Simulation summary

crystal & space group & theory & remark & B/G & longitudinal sound velocity v_L [km s⁻¹] & transverse acoustic velocity [km s⁻¹] & average sound velocity [km s⁻¹] & θ_D [K] & glass limit of κ_lat [W/mK] \\
\hline
orthorhombic MnFe₅Co₆ & Immm & r2SCAN & metallic, and in good metals electrons carry most of the heat & 1.62 & 6.65 & 3.87 & 4.29 & 566 & 1.6 \\
monoclinic Hg₂Br₃F & C2/m & r²SCAN+rVV10 & - & 2.06 & 1.67 & 0.91 & 1.01 & 97 & 0.20 \\
tetragonal Mg₂MnPd₉ & P4/mmm & r2SCAN & metallic, and in good metals electrons carry most of the heat & 3.29 & 4.62 & 2.15 & 2.42 & 292 & 0.81 \\
tetragonal Zr₆CoPd & I4/mmm & r2SCAN & metallic, and in good metals electrons carry most of the heat & 2.31 & 4.88 & 2.56 & 2.86 & 312 & 0.75 \\